DFT results

Compound & Symmetry & Case & Functional & Result \\
\hline
aluminum nitride & - & native N interstitial (N$_{\mathrm{i}}$), charge +1, spin 1, about Cs symmetry, nucleus: Al with 4 N at 1.86 to 1.90 Å, 4.43 Å from the atom with the most spin, mean of 2 alike & HSE06 & aluminum-27 nuclear quadrupole coupling eQV_zz/h -2.63 MHz; asymmetry parameter η 0.88; site spin magnetisation (Voronoi-cell integration) 0.003 electrons; atomic s spin population ρ$_{s}$ (PAW sphere) 0.001 electrons; N$_{p}$↑ − N$_{p}$↓ in the atom's PAW sphere 0.002 electrons; d-orbital spin population in the atom's PAW sphere 0.001 electrons \\
α-Al2O3 & R-3c & C on O's site next to a vacancy of O, charge -1, spin 1/2, about C1 symmetry, nucleus: Al with 5 O at 1.86 to 1.97 Å, with the most spin & PBEsol on HSE06 geometries & aluminum-27 nuclear quadrupole coupling eQV_zz/h 4.08 MHz; site spin magnetisation (Voronoi-cell integration) 0.264 electrons \\